According to r²SCAN, YZrC2 in P4/mmm has a mean atomic volume of 14.5 Å3/atom.